Crystal & Space group & Case & Theory & Result \\
\hline
GaAl4Sb5 & I-4 & temperature: 300 & r2SCAN & κ$_L$,c(300 K) from DFT (r2SCAN) + phonon BTE 39.23 W/m·K; increase in κ$_L$ from natural abundance to isotopically pure at 300 K in r2SCAN 2.2 % \\
CoMnV4O12 & C2/m & - & r²SCAN+U & mean sound velocity (Debye average) 3.32 km/s; maximum sound velocity over all directions 7.60 km/s; minimum sound velocity over all directions 1.91 km/s; characteristic acoustic impedance of the polycrystalline material 22.7 MRayl; amorphous limit of the lattice thermal conductivity at 300 K from the Cahill model 1.13 W/m·K \\
NaZn$_2$GaTe$_4$ & #121 & - & r2SCAN & r2SCAN-BTE κ$_l$ ∥ a at 300 K 2.24 W/m·K; phonon thermal conductivity along b at 300 K from r²SCAN Boltzmann transport calculations 2.24 W/m·K; κ$_L$,c(300 K) from DFT (r2SCAN) + phonon BTE 1.93 W/m·K; r2SCAN BTE mean free path Λ$_{50}$ at 50% thermal conductivity accumulation at 300 K 23.8 nm; isotropic average of the lattice thermal conductivity tensor at 300 K without isotopic disorder (phonon Boltzmann equation, r2SCAN meta-GGA) 2.16 W/m·K; relative weight of four-phonon processes in the scattering of heat-conducting phonons at 300 K (r2SCAN Boltzmann transport) 18.0 % \\
chalcopyrite silver aluminium diselenide & - & - & HSE06 & valence-band N$_v$*K* at the HSE06 level 1.2; HSE06 hole effective mass along the lightest direction 0.73 mₑ; m$_h$* in the heaviest direction (HSE06) 1.09 mₑ; minimum same-k energy spacing between the topmost valence band and the next near the valence band maximum in HSE06 0.21 eV; assured p-type complexity factor at the HSE06 level 1.2; assured hole DOS mass m$_{dh}$ calculated with the HSE06 hybrid functional 1.05 mₑ \\
NdPdBr & P-3m1 & - & r²SCAN+rVV10 & volume 28.1 Å³/atom \\
wurtsalt ZnZrN$_2$ & - & (10$\bar{1}$1) facet & r2SCAN & γ$_{surf}$ 1.40 J/m² \\
Ag$_2$HfTe$_3$ & #12 & - & HSE06 & calculated direct gap E$_g$^dir 1.22 eV; calculated band-gap energy (incl. SOC) 0.97 eV \\
Dy3Cu3Sb4 & I-43d & - & HSE06 & mass density 8.90 g/cm^3; signed distance to the hull of all other phases (positive above) -28 meV atom⁻¹ \\
InHf$_3$N$_2$ & #194 & - & r2SCAN & compression modulus 184 GPa \\
K3In4Bi4 & C2/m & - & r²SCAN+rVV10 & modulus of elasticity in shear 9 GPa; modulus of elasticity 24 GPa \\
Rb2SiAs2 & Ibam & - & r²SCAN+rVV10 & r2SCAN Boltzmann-transport lattice thermal conductivity κ$_l$ along the best-conducting direction at 300 K 2.60 W/m·K \\
La$_3$O$_3$Se & #148 & - & r2SCAN & compression modulus 84 GPa \\